Compound	Symmetry	System	Functional	Result
ordered MoTa$_{0.5}$Nb$_{0.5}$C$_2$	#25	at the lattice parameters of Ti$_2$TaNbC$_4$	PBEsol	D(E) averaged from about 0.2 eV below to about 0.2 eV above E$_F$ 0.436 states/eV per atom
La2Al3Ge	P-6m2	-	optB86b-vdW	D(E) averaged from about 0.2 eV below to about 0.2 eV above E$_F$ 0.456 states/eV per atom
Ru$_2$CuAl$_3$	#65	P = 2.5 GPa	r²SCAN	D(E) averaged from about 0.2 eV below to about 0.2 eV above E$_F$ 0.294 states/eV per atom
Zr$_2$MoPd	#123	-	AM05	D(E) averaged from about 0.2 eV below to about 0.2 eV above E$_F$ 0.673 states/eV per atom; mean magnitude of the group velocity on the Fermi surface 3.699 10⁵ m/s
ZnPdP	F-43m	-	HSE12s	D(E) averaged from about 0.2 eV below to about 0.2 eV above E$_F$ 0.366 states/eV per atom; mean magnitude of the group velocity on the Fermi surface 8.592 10⁵ m/s
TiMoCu$_6$	#123	-	PBEsol	D(E) averaged from about 0.2 eV below to about 0.2 eV above E$_F$ 0.551 states/eV per atom; elastic stiffness constant C$_{11}$ 307.9 GPa; elastic stiffness constant C$_{12}$ 36.87 GPa; elastic stiffness constant C$_{13}$ 134.4 GPa; elastic stiffness constant C$_{33}$ 269.9 GPa; elastic stiffness constant C$_{44}$ 84.56 GPa
Ta$_6$NiPt$_3$	#38	-	optB86b-vdW	D(E) averaged from about 0.2 eV below to about 0.2 eV above E$_F$ 0.774 states/eV per atom
TaWMoRu	#216	-	LDA	D(E) averaged from about 0.2 eV below to about 0.2 eV above E$_F$ 0.752 states/eV per atom; mean magnitude of the group velocity on the Fermi surface 4.147 10⁵ m/s; Hill shear modulus 122.2 GPa; E$_{VRH}$ 322.8 GPa; elastic stiffness constant C$_{11}$ 469.2 GPa; elastic stiffness constant C$_{12}$ 214.9 GPa